Relaxed structures from a DFT study of these cases:
- an N vacancy with added F near the interface of h-BN on monolayer WSe2
- an N vacancy near the interface of h-BN on monolayer WSe2

They can include metastable forms and reference structures, such as a clean host or a free molecule. Learned potentials proposed many of the starting structures, and made any amorphous part.

A periodic cell (B84FN84Se32W16, charge -1), relaxed in r2SCAN+rVV10:
217
Lattice="13.1978 0 0 0 11.4296 0 0 0 16.7688" pbc="T T T"
Se 1.692 1.766 1.582
Se 4.991 1.759 1.591
Se 8.285 1.766 1.593
Se 11.584 1.76 1.583
Se 0.041 4.621 1.581
Se 3.347 4.622 1.588
Se 6.64 4.622 1.595
Se 9.94 4.621 1.591
Se 1.69 7.474 1.589
Se 4.988 7.482 1.609
Se 8.289 7.472 1.612
Se 11.584 7.48 1.589
Se 0.044 10.331 1.584
Se 3.344 10.335 1.592
Se 6.644 10.337 1.611
Se 9.938 10.333 1.593
W 0.042 0.81 3.247
W 1.692 3.67 3.248
W 11.592 3.665 3.249
W 3.338 0.811 3.254
W 6.641 0.813 3.265
W 9.939 0.81 3.255
W 4.992 3.665 3.257
W 8.292 3.669 3.258
W 0.039 6.525 3.251
W 3.338 6.524 3.261
W 6.638 6.523 3.267
W 9.943 6.523 3.264
W 1.692 9.381 3.253
W 4.991 9.386 3.266
W 8.294 9.38 3.267
W 11.592 9.385 3.254
Se 1.687 1.768 4.914
Se 4.982 1.761 4.923
Se 8.293 1.768 4.923
Se 11.59 1.76 4.914
Se 0.042 4.619 4.915
Se 3.34 4.615 4.919
Se 6.64 4.615 4.926
Se 9.947 4.613 4.921
Se 1.683 7.476 4.919
Se 4.985 7.481 4.928
Se 8.289 7.472 4.93
Se 11.593 7.483 4.921
Se 0.045 10.336 4.915
Se 3.335 10.338 4.923
Se 6.644 10.335 4.93
Se 9.946 10.337 4.924
N 6.745 8.468 8.247
B 2.503 0.033 8.324
B 9.101 0.03 8.305
N 3.916 0.306 8.295
N 10.517 0.305 8.309
B 6.744 0.847 8.319
N 8.159 1.12 8.323
B 4.389 1.665 8.314
B 10.987 1.665 8.333
N 5.803 1.937 8.318
B 2.032 2.481 8.341
B 8.629 2.48 8.317
N 3.445 2.754 8.318
N 10.044 2.754 8.319
B 6.273 3.297 8.304
B 12.873 3.299 8.346
N 1.089 3.57 8.336
N 7.688 3.569 8.293
B 3.917 4.115 8.32
B 10.514 4.116 8.332
N 5.33 4.385 8.293
N 11.929 4.387 8.334
B 1.561 4.932 8.337
B 8.158 4.932 8.298
N 2.974 5.204 8.337
N 9.573 5.204 8.326
B 5.803 5.748 8.289
B 12.401 5.748 8.338
N 0.618 6.02 8.327
N 7.216 6.019 8.264
B 3.449 6.564 8.326
B 10.044 6.565 8.326
N 4.86 6.834 8.297
N 11.46 6.836 8.338
B 1.091 7.381 8.327
B 7.687 7.382 8.285
N 2.505 7.653 8.322
N 9.104 7.653 8.29
B 5.334 8.196 8.288
B 11.931 8.196 8.322
N 0.147 8.469 8.318
B 2.977 9.013 8.302
B 9.573 9.013 8.289
N 4.388 9.285 8.265
N 10.989 9.285 8.296
B 0.618 9.83 8.331
B 7.215 9.827 8.29
N 2.031 10.102 8.31
N 8.631 10.101 8.271
B 4.861 10.645 8.288
B 11.459 10.646 8.321
N 6.272 10.919 8.294
B 0.147 0.849 8.363
N 1.56 1.121 8.357
N 12.402 1.938 8.358
N 12.873 10.919 8.351
N 7.7 7.364 11.311
N 5.299 8.196 11.313
N 7.22 9.859 11.313
B 7.223 6.035 11.43
B 4.853 6.855 11.432
B 9.084 7.646 11.431
B 4.387 9.274 11.432
B 8.61 10.109 11.432
B 6.283 10.917 11.432
N 9.101 0.042 11.512
N 6.742 0.861 11.509
B 8.155 1.126 11.535
N 8.159 4.929 11.507
B 9.569 5.206 11.537
N 5.799 5.756 11.488
N 3.432 6.564 11.512
N 10.045 6.562 11.511
B 2.495 7.655 11.54
N 2.96 9.015 11.512
N 9.564 9.015 11.489
N 4.857 10.646 11.489
N 2.5 0.033 11.595
B 3.922 0.299 11.565
B 10.508 0.307 11.577
N 0.143 0.85 11.623
B 1.559 1.12 11.618
N 4.386 1.668 11.589
N 10.985 1.668 11.61
B 5.802 1.944 11.565
B 12.398 1.938 11.622
N 2.029 2.483 11.621
N 8.629 2.487 11.581
B 3.447 2.757 11.607
B 10.041 2.757 11.597
N 6.271 3.306 11.576
N 12.87 3.299 11.626
B 1.087 3.571 11.623
B 7.686 3.577 11.559
N 3.914 4.119 11.59
N 10.515 4.115 11.594
B 5.332 4.403 11.56
B 11.926 4.388 11.611
N 1.555 4.932 11.612
B 2.971 5.208 11.576
N 12.397 5.748 11.609
B 0.612 6.021 11.608
B 11.45 6.837 11.574
N 1.079 7.381 11.594
N 11.921 8.198 11.591
B 0.135 8.47 11.602
B 10.968 9.285 11.565
N 0.609 9.831 11.608
B 2.026 10.101 11.576
N 11.451 10.647 11.595
B 12.864 10.918 11.614
B 6.74 8.473 11.679
F 6.741 8.471 13.135
B 0.139 0.846 14.849
B 2.498 0.029 14.9
N 3.912 0.3 14.943
N 10.504 0.3 14.91
B 6.736 0.835 14.944
N 1.554 1.118 14.855
N 8.149 1.115 14.912
B 4.383 1.661 14.901
B 10.976 1.662 14.874
N 5.796 1.931 14.892
N 12.393 1.936 14.853
B 2.025 2.479 14.865
B 8.618 2.478 14.891
N 3.439 2.752 14.883
N 10.034 2.752 14.884
B 6.266 3.294 14.906
B 12.864 3.297 14.861
N 1.082 3.57 14.869
N 7.679 3.571 14.915
B 3.912 4.115 14.892
B 10.503 4.116 14.88
N 5.325 4.386 14.935
N 11.919 4.386 14.872
B 1.556 4.933 14.868
N 2.97 5.205 14.878
N 9.561 5.205 14.915
B 12.39 5.749 14.869
N 0.609 6.02 14.875
B 3.449 6.567 14.941
B 10.026 6.569 14.945
N 11.445 6.836 14.882
B 1.086 7.38 14.885
N 2.501 7.652 14.92
B 11.919 8.195 14.899
N 0.139 8.467 14.888
N 10.976 9.283 14.944
B 0.613 9.827 14.88
N 2.028 10.098 14.912
B 11.449 10.642 14.901
N 12.865 10.915 14.86
B 9.086 0.022 14.962
B 8.146 4.937 14.966
B 5.797 5.749 15.033
B 2.978 9.01 14.969
B 9.56 9.01 15.041
B 4.856 10.639 15.04
N 7.208 6.023 15.098
N 4.858 6.837 15.066
N 9.088 7.652 15.078
N 4.386 9.28 15.101
N 8.616 10.096 15.094
N 6.267 10.909 15.07
B 7.669 7.391 15.221
B 5.34 8.196 15.219
B 7.202 9.811 15.217
N 6.737 8.466 15.504

A periodic cell (B84FN84Se32W16, charge -1), relaxed in r2SCAN+rVV10:
217
Lattice="13.1978 0 0 0 11.4296 0 0 0 16.7688" pbc="T T T"
Se 1.538 0.994 1.58
Se 4.839 0.996 1.582
Se 8.129 0.992 1.581
Se 11.432 0.998 1.575
Se 3.183 3.858 1.579
Se 6.481 3.854 1.578
Se 9.778 3.857 1.574
Se 13.082 3.854 1.574
Se 1.534 6.716 1.577
Se 4.831 6.714 1.58
Se 8.13 6.716 1.576
Se 11.431 6.711 1.575
Se 3.181 9.572 1.585
Se 6.476 9.574 1.583
Se 9.78 9.568 1.579
Se 13.081 9.573 1.577
W 3.188 0.046 3.246
W 6.483 0.045 3.248
W 9.785 0.044 3.243
W 13.082 0.047 3.242
W 1.533 2.903 3.242
W 4.834 2.903 3.245
W 8.133 2.901 3.242
W 11.431 2.905 3.239
W 3.182 5.761 3.243
W 6.484 5.76 3.243
W 9.781 5.761 3.24
W 13.082 5.759 3.241
W 1.53 8.62 3.246
W 4.831 8.618 3.247
W 8.13 8.619 3.245
W 11.432 8.617 3.242
Se 1.533 0.997 4.906
Se 4.836 1 4.91
Se 8.135 0.996 4.907
Se 11.433 1.001 4.906
Se 3.18 3.858 4.907
Se 6.484 3.855 4.907
Se 9.781 3.858 4.905
Se 13.08 3.854 4.905
Se 1.531 6.712 4.908
Se 4.832 6.709 4.907
Se 8.133 6.712 4.907
Se 11.431 6.71 4.905
Se 3.18 9.57 4.908
Se 6.48 9.571 4.91
Se 9.783 9.569 4.907
Se 13.077 9.574 4.908
N 3.952 0.519 8.21
B 3.013 9.227 8.246
N 4.427 9.497 8.204
B 7.254 10.044 8.247
B 4.897 10.86 8.208
N 6.314 11.133 8.191
B 2.541 0.247 8.264
B 9.139 0.247 8.318
N 10.553 0.518 8.34
B 0.185 1.064 8.329
B 6.784 1.063 8.252
N 1.598 1.336 8.321
N 8.197 1.336 8.32
B 4.425 1.878 8.251
N 5.84 2.152 8.252
N 12.439 2.152 8.343
B 2.07 2.695 8.32
B 8.668 2.695 8.341
N 3.483 2.967 8.294
B 6.311 3.512 8.298
B 12.911 3.513 8.349
N 1.127 3.785 8.336
N 7.726 3.784 8.326
B 3.954 4.328 8.305
N 5.368 4.601 8.309
B 1.598 5.145 8.331
B 8.196 5.145 8.338
N 3.012 5.417 8.307
N 9.611 5.418 8.348
B 5.839 5.962 8.325
N 7.253 6.233 8.332
B 3.484 6.778 8.303
N 4.897 7.05 8.316
B 1.127 7.594 8.327
B 7.725 7.594 8.314
N 2.541 7.866 8.281
N 9.14 7.867 8.327
B 5.369 8.41 8.265
N 0.185 8.682 8.341
N 6.784 8.682 8.272
B 9.611 9.228 8.32
N 11.026 9.499 8.34
B 0.656 10.043 8.307
N 2.068 10.316 8.259
N 8.668 10.316 8.285
B 11.497 10.86 8.333
N 12.911 11.133 8.316
B 11.025 1.879 8.351
N 10.083 2.967 8.361
B 10.553 4.328 8.361
N 11.967 4.601 8.364
B 12.439 5.962 8.374
N 0.654 6.233 8.352
B 10.083 6.779 8.359
N 11.496 7.051 8.389
B 11.969 8.411 8.363
N 4.898 10.866 11.055
B 3.967 0.512 11.317
B 4.433 9.521 11.317
B 6.295 11.135 11.317
N 2.548 0.25 11.441
N 6.779 1.065 11.437
N 4.428 1.879 11.438
N 5.368 8.422 11.439
N 3.018 9.236 11.441
N 7.249 10.052 11.435
B 5.839 2.153 11.486
B 6.78 8.693 11.485
B 2.076 10.322 11.489
N 9.137 0.252 11.578
B 10.551 0.523 11.623
N 0.19 1.067 11.609
B 1.609 1.335 11.553
B 8.188 1.336 11.552
N 11.026 1.883 11.635
B 12.443 2.154 11.634
N 2.074 2.699 11.577
N 8.666 2.698 11.611
B 3.49 2.965 11.55
B 10.08 2.971 11.637
N 6.311 3.516 11.582
N 12.913 3.517 11.636
B 1.132 3.787 11.623
B 7.723 3.788 11.614
N 3.957 4.331 11.601
N 10.554 4.333 11.644
B 5.37 4.607 11.604
B 11.97 4.606 11.646
N 1.601 5.15 11.628
N 8.196 5.151 11.632
B 3.017 5.423 11.614
B 9.61 5.423 11.642
N 5.84 5.971 11.603
N 12.441 5.968 11.644
B 0.66 6.241 11.636
B 7.253 6.242 11.611
N 3.486 6.785 11.578
N 10.082 6.784 11.639
B 4.9 7.066 11.551
B 11.497 7.057 11.645
N 1.132 7.603 11.612
N 7.723 7.603 11.582
B 2.549 7.88 11.554
B 9.136 7.874 11.615
N 11.969 8.418 11.637
B 0.188 8.69 11.617
N 9.607 9.235 11.609
B 11.023 9.506 11.632
N 0.66 10.05 11.584
B 8.658 10.322 11.55
N 11.497 10.865 11.629
B 12.914 11.136 11.614
F 4.954 10.866 13.428
N 10.565 0.526 14.906
B 0.195 1.072 14.925
B 11.033 1.887 14.89
N 12.445 2.161 14.895
B 8.674 2.7 14.92
N 10.09 2.976 14.88
B 12.916 3.52 14.89
N 1.13 3.793 14.905
N 7.731 3.79 14.918
B 3.959 4.331 14.944
B 10.558 4.337 14.879
N 5.373 4.602 14.927
N 11.972 4.61 14.876
B 1.603 5.151 14.909
B 8.198 5.152 14.9
N 3.015 5.421 14.931
N 9.615 5.426 14.892
B 5.842 5.965 14.924
B 12.444 5.97 14.869
N 0.659 6.24 14.89
N 7.258 6.241 14.909
B 10.086 6.788 14.885
N 11.502 7.059 14.856
B 1.137 7.6 14.93
B 7.723 7.61 14.948
N 9.146 7.875 14.923
B 11.979 8.42 14.881
N 0.194 8.689 14.905
B 9.619 9.237 14.944
N 11.036 9.507 14.904
B 4.913 10.865 14.882
B 11.509 10.868 14.91
N 12.922 11.139 14.926
B 9.149 0.254 14.969
N 1.6 1.346 14.965
N 8.211 1.345 14.984
B 2.076 2.701 14.95
N 3.486 2.977 14.986
B 6.313 3.505 14.957
B 3.49 6.783 14.968
N 4.903 7.049 14.968
N 2.544 7.866 15.009
N 6.789 8.692 15.037
B 0.676 10.052 14.951
N 2.08 10.321 15.037
N 8.685 10.323 15.02
B 2.558 0.262 15.08
B 6.795 1.054 15.114
B 4.421 1.874 15.09
N 5.846 2.152 15.051
B 5.363 8.419 15.085
B 3.034 9.228 15.099
B 7.26 10.064 15.121
N 3.94 0.544 15.219
N 4.426 9.476 15.232
N 6.351 11.145 15.276

A periodic cell (B84FN84Se32W16, charge -1), relaxed in r2SCAN+rVV10:
217
Lattice="13.1978 0 0 0 11.4296 0 0 0 16.7688" pbc="T T T"
Se 0.528 1.057 1.573
Se 3.827 1.061 1.577
Se 7.126 1.057 1.57
Se 10.423 1.06 1.576
Se 2.182 3.917 1.572
Se 5.478 3.912 1.577
Se 8.78 3.914 1.576
Se 12.077 3.912 1.571
Se 0.526 6.775 1.57
Se 3.83 6.772 1.574
Se 7.124 6.773 1.574
Se 10.425 6.772 1.572
Se 2.181 9.627 1.572
Se 5.48 9.631 1.577
Se 8.774 9.627 1.576
Se 12.078 9.633 1.571
W 2.177 0.104 3.239
W 5.481 0.108 3.239
W 8.773 0.106 3.238
W 12.076 0.107 3.239
W 0.531 2.963 3.238
W 3.828 2.965 3.24
W 7.13 2.958 3.239
W 10.43 2.963 3.239
W 2.178 5.822 3.238
W 5.477 5.818 3.241
W 8.777 5.822 3.239
W 12.077 5.819 3.236
W 0.529 8.678 3.237
W 3.83 8.677 3.241
W 7.127 8.675 3.24
W 10.43 8.677 3.238
Se 0.528 1.059 4.902
Se 3.825 1.06 4.901
Se 7.127 1.057 4.902
Se 10.424 1.06 4.902
Se 2.179 3.918 4.903
Se 5.478 3.911 4.903
Se 8.781 3.916 4.901
Se 12.078 3.914 4.903
Se 0.525 6.775 4.902
Se 3.826 6.771 4.904
Se 7.125 6.773 4.904
Se 10.428 6.772 4.902
Se 2.177 9.627 4.903
Se 5.481 9.631 4.903
Se 8.777 9.626 4.901
Se 12.079 9.631 4.902
B 7.073 1.045 8.205
N 8.49 1.318 8.198
B 4.717 1.862 8.245
N 6.129 2.136 8.196
B 8.958 2.678 8.244
B 7.544 10.026 8.243
N 6.601 11.112 8.196
B 2.833 0.23 8.321
B 9.43 0.23 8.261
N 4.246 0.5 8.28
N 10.845 0.501 8.305
B 0.475 1.046 8.33
N 1.889 1.318 8.321
B 11.316 1.862 8.3
N 12.73 2.135 8.325
B 2.36 2.679 8.315
N 3.773 2.951 8.268
N 10.374 2.951 8.27
B 6.6 3.494 8.257
N 8.014 3.766 8.274
B 4.245 4.312 8.296
B 10.844 4.311 8.319
N 5.658 4.584 8.299
B 8.486 5.126 8.312
N 3.302 5.4 8.327
N 9.901 5.399 8.319
B 6.13 5.943 8.318
N 7.545 6.215 8.328
B 3.773 6.76 8.328
B 10.372 6.76 8.334
N 5.188 7.032 8.313
B 8.015 7.576 8.305
N 2.83 7.849 8.341
N 9.429 7.849 8.317
B 5.658 8.393 8.291
N 0.474 8.666 8.346
N 7.073 8.664 8.263
B 3.303 9.21 8.335
B 9.9 9.211 8.319
N 4.715 9.481 8.301
N 11.314 9.482 8.347
B 0.946 10.027 8.347
N 2.36 10.299 8.35
N 8.958 10.3 8.279
B 5.188 10.841 8.259
B 11.786 10.843 8.334
N 0.003 11.115 8.337
B 0.003 3.495 8.353
N 1.416 3.767 8.356
N 12.258 4.584 8.363
B 1.888 5.127 8.358
B 12.729 5.944 8.371
N 0.946 6.216 8.379
N 11.787 7.033 8.353
B 1.417 7.577 8.358
B 12.257 8.394 8.352
N 7.07 1.05 11.057
B 8.468 1.319 11.316
B 6.139 2.126 11.316
B 6.604 11.134 11.316
N 9.421 0.236 11.437
N 4.72 1.864 11.438
N 8.951 2.679 11.438
N 6.6 3.493 11.438
N 7.54 10.036 11.437
N 5.19 10.85 11.439
B 4.248 0.506 11.486
B 8.011 3.767 11.486
B 7.071 8.679 11.549
B 8.951 10.307 11.485
N 2.832 0.234 11.582
B 10.83 0.506 11.55
N 0.471 1.05 11.628
B 1.888 1.321 11.612
N 11.309 1.865 11.577
B 12.723 2.137 11.622
N 2.362 2.68 11.608
B 3.78 2.949 11.551
B 10.36 2.95 11.552
N 0 3.497 11.635
B 1.417 3.768 11.634
N 4.245 4.312 11.577
N 10.837 4.312 11.611
B 5.662 4.579 11.55
B 12.252 4.585 11.636
N 1.887 5.13 11.636
N 8.483 5.129 11.581
B 3.304 5.401 11.623
B 9.895 5.402 11.613
N 6.129 5.945 11.601
N 12.726 5.947 11.642
B 0.944 6.219 11.645
B 7.542 6.221 11.604
N 3.773 6.764 11.628
N 10.368 6.764 11.63
B 5.189 7.037 11.614
B 11.782 7.036 11.64
N 1.415 7.581 11.642
N 8.011 7.584 11.602
B 2.832 7.855 11.634
B 9.425 7.856 11.609
N 5.658 8.399 11.577
N 12.254 8.398 11.636
B 0.471 8.67 11.642
N 3.304 9.216 11.61
N 9.895 9.217 11.58
B 4.72 9.493 11.552
B 11.308 9.488 11.612
N 0.942 10.031 11.634
B 2.359 10.304 11.614
N 11.779 10.848 11.607
B 13.194 11.119 11.63
F 7.077 1.047 13.433
B 2.85 0.234 14.933
B 0.483 1.049 14.908
B 7.076 1.046 14.886
N 1.896 1.321 14.92
N 12.737 2.138 14.92
B 2.365 2.683 14.945
B 0.006 3.498 14.89
N 1.418 3.771 14.886
B 10.846 4.311 14.941
N 12.261 4.588 14.878
B 1.889 5.131 14.885
B 8.483 5.114 14.94
N 3.3 5.403 14.92
N 9.901 5.399 14.92
B 6.13 5.941 14.939
B 12.729 5.948 14.866
N 0.946 6.219 14.858
N 7.545 6.211 14.911
B 3.774 6.762 14.913
B 10.368 6.762 14.898
N 5.187 7.031 14.93
N 11.786 7.036 14.879
B 1.418 7.58 14.878
B 8.013 7.573 14.946
N 2.83 7.851 14.896
N 9.429 7.852 14.917
B 12.255 8.399 14.882
N 0.475 8.67 14.887
B 3.308 9.212 14.92
B 9.892 9.221 14.931
N 11.314 9.486 14.891
B 0.953 10.031 14.885
N 2.366 10.303 14.889
B 11.789 10.847 14.92
N 0.009 11.117 14.896
N 4.255 0.503 15.019
N 10.856 0.503 14.992
B 11.321 1.864 14.985
N 3.769 2.957 15.035
N 10.385 2.956 15.033
N 8.015 3.76 15.023
B 4.246 4.314 14.987
N 5.656 4.589 14.996
B 5.66 8.392 14.987
N 7.073 8.656 15.031
N 4.714 9.476 14.995
N 8.957 10.304 15.017
B 9.431 0.245 15.094
B 4.731 1.872 15.113
B 8.964 2.664 15.113
B 6.592 3.484 15.097
B 7.533 10.03 15.11
B 5.205 10.838 15.095
N 8.52 1.323 15.253
N 6.114 2.156 15.254
N 6.595 11.086 15.252

A periodic cell (B84FN84Se32W16, charge -1), relaxed in r2SCAN+rVV10:
217
Lattice="13.1978 0 0 0 11.4296 0 0 0 16.7688" pbc="T T T"
Se 8.095 0.747 1.613
Se 1.505 0.75 1.594
Se 4.804 0.757 1.616
Se 11.397 0.753 1.592
Se 3.152 3.613 1.595
Se 6.448 3.611 1.604
Se 9.741 3.611 1.592
Se 13.048 3.61 1.587
Se 1.504 6.472 1.589
Se 4.802 6.47 1.598
Se 8.097 6.474 1.596
Se 11.396 6.467 1.588
Se 3.151 9.328 1.604
Se 6.443 9.332 1.617
Se 9.745 9.326 1.601
Se 13.045 9.329 1.59
W 1.499 2.659 3.256
W 4.798 2.664 3.271
W 8.1 2.658 3.267
W 11.398 2.661 3.255
W 3.149 5.518 3.258
W 6.452 5.518 3.265
W 9.749 5.517 3.256
W 13.05 5.516 3.252
W 1.497 8.376 3.259
W 4.797 8.372 3.271
W 8.098 8.375 3.269
W 11.399 8.372 3.258
W 3.151 11.233 3.27
W 6.449 11.233 3.277
W 9.753 11.23 3.267
W 13.049 11.233 3.256
Se 1.495 0.755 4.925
Se 4.799 0.759 4.938
Se 8.104 0.752 4.935
Se 11.405 0.759 4.924
Se 3.141 3.617 4.926
Se 6.45 3.614 4.931
Se 9.751 3.616 4.923
Se 13.046 3.613 4.918
Se 1.498 6.469 4.921
Se 4.796 6.462 4.929
Se 8.105 6.467 4.928
Se 11.4 6.464 4.92
Se 3.143 9.325 4.93
Se 6.445 9.326 4.937
Se 9.753 9.324 4.928
Se 13.044 9.33 4.922
N 6.327 11.19 8.247
B 2.558 0.306 8.322
B 9.153 0.305 8.309
N 3.968 0.578 8.295
N 10.569 0.577 8.325
B 0.201 1.122 8.335
B 6.797 1.119 8.292
N 1.613 1.395 8.344
N 8.213 1.395 8.304
B 4.442 1.936 8.306
B 11.04 1.937 8.34
N 5.854 2.21 8.274
N 12.455 2.21 8.335
B 2.086 2.754 8.345
B 8.683 2.752 8.324
N 3.498 3.026 8.331
N 10.098 3.026 8.343
B 6.326 3.569 8.299
B 12.926 3.571 8.345
N 1.142 3.844 8.343
N 7.741 3.843 8.306
B 3.97 4.386 8.321
B 10.568 4.386 8.339
N 5.383 4.659 8.305
N 11.982 4.66 8.346
B 1.613 5.204 8.343
B 8.21 5.203 8.318
N 3.026 5.476 8.318
N 9.626 5.476 8.317
B 5.854 6.02 8.325
N 7.268 6.291 8.323
B 3.499 6.837 8.324
B 10.097 6.837 8.332
N 4.912 7.109 8.329
B 7.739 7.653 8.317
N 2.555 7.924 8.318
N 9.155 7.925 8.306
B 5.385 8.47 8.311
N 6.798 8.739 8.301
B 3.029 9.286 8.306
B 9.625 9.287 8.305
N 4.442 9.557 8.281
N 11.041 9.558 8.32
B 0.672 10.102 8.331
B 7.268 10.103 8.292
N 2.084 10.374 8.309
N 8.684 10.375 8.277
B 4.915 10.919 8.29
B 11.511 10.919 8.323
N 12.926 11.191 8.317
B 12.453 6.021 8.363
N 0.669 6.292 8.362
N 11.511 7.11 8.363
B 1.142 7.653 8.351
B 11.983 8.47 8.354
N 0.2 8.741 8.357
N 6.804 1.156 11.324
N 7.285 10.091 11.322
N 4.883 10.922 11.323
B 3.971 0.571 11.441
B 8.194 1.406 11.442
B 5.867 2.213 11.441
B 6.807 8.761 11.439
B 4.437 9.581 11.44
B 8.668 10.373 11.44
N 2.545 0.312 11.519
N 9.148 0.312 11.498
N 4.442 1.943 11.498
N 8.685 2.769 11.52
N 6.327 3.588 11.515
B 7.74 3.852 11.542
N 7.744 7.656 11.515
B 9.154 7.932 11.544
N 5.383 8.482 11.497
N 3.017 9.29 11.519
N 9.63 9.288 11.517
B 2.08 10.381 11.546
B 10.552 0.582 11.572
N 0.193 1.128 11.613
B 1.611 1.398 11.582
N 11.035 1.944 11.601
B 12.448 2.215 11.619
N 2.084 2.76 11.6
B 3.506 3.025 11.572
B 10.092 3.034 11.583
N 12.925 3.576 11.627
B 1.144 3.847 11.623
N 3.97 4.394 11.596
N 10.57 4.394 11.615
B 5.387 4.671 11.572
B 11.982 4.665 11.628
N 1.614 5.209 11.627
N 8.214 5.213 11.587
B 3.031 5.483 11.614
B 9.625 5.483 11.603
N 5.855 6.033 11.584
N 12.455 6.025 11.632
B 0.671 6.298 11.63
B 7.271 6.303 11.566
N 3.498 6.845 11.597
N 10.099 6.842 11.601
B 4.917 7.13 11.568
B 11.511 7.114 11.618
N 1.139 7.658 11.618
B 2.555 7.934 11.583
N 11.982 8.474 11.615
B 0.196 8.747 11.615
B 11.035 9.563 11.58
N 0.663 10.108 11.601
N 11.505 10.925 11.597
B 12.918 11.196 11.608
B 6.324 11.199 11.69
F 6.323 11.197 13.146
N 10.567 0.588 14.923
B 0.207 1.132 14.884
N 1.623 1.403 14.891
B 11.041 1.947 14.888
N 12.458 2.22 14.879
B 2.094 2.763 14.888
N 3.507 3.033 14.919
N 10.097 3.034 14.885
B 12.93 3.581 14.871
N 1.148 3.853 14.875
N 7.743 3.853 14.943
B 3.976 4.395 14.906
B 10.569 4.396 14.877
N 5.389 4.667 14.918
N 11.985 4.67 14.872
B 1.619 5.215 14.874
B 8.212 5.215 14.902
N 3.033 5.487 14.894
N 9.628 5.487 14.897
B 5.859 6.032 14.901
B 12.457 6.032 14.858
N 0.674 6.304 14.86
N 7.271 6.307 14.901
B 3.506 6.85 14.903
B 10.098 6.851 14.894
N 4.919 7.124 14.917
N 11.514 7.122 14.862
B 1.149 7.666 14.872
N 2.564 7.939 14.914
N 9.156 7.939 14.949
B 11.984 8.483 14.871
N 0.203 8.753 14.866
N 11.04 9.571 14.914
B 0.678 10.114 14.898
B 11.512 10.931 14.908
N 12.93 11.202 14.9
B 2.571 0.315 14.968
B 9.152 0.316 15.033
B 4.449 1.944 15.039
B 8.68 2.758 14.956
B 6.33 3.573 14.979
B 7.739 7.673 14.964
B 5.391 8.485 15.03
B 3.041 9.301 14.98
B 9.621 9.303 14.98
N 2.092 10.385 14.951
N 3.98 0.585 15.092
N 8.209 1.402 15.076
N 5.86 2.215 15.107
N 6.802 8.759 15.078
N 4.451 9.573 15.102
N 8.681 10.388 15.104
B 6.797 1.117 15.23
B 7.262 10.126 15.229
B 4.934 10.932 15.233
N 6.332 11.202 15.516
